Computed values

We ran PBEsol + dilute-defect thermodynamics on Al3V [I4/mmm] (0.2 at.% excess V, D022 structure) (remark: the same calculation in r2SCAN missed its lab check on diffusion in compounds; uses lower magnetic states in which it wasn't relaxed) and found that its Q_eff ⊥ c (300 °C, Al antisite-vacancy pair, formation + migration) is 8.93 eV.

When Ru2Al3 [No. 139] (0.2 atomic percent excess ruthenium) is calculated with PBEsol + dilute-defect thermodynamics (remark: the same calculation in r2SCAN missed its lab check on diffusion in compounds; uses lower magnetic states in which it wasn't relaxed), the total effective activation energy Qc for diffusion parallel to the c axis by the Al antisite/vacancy defect pair at 300 °C, sum of formation and migration terms is 9.56 eV.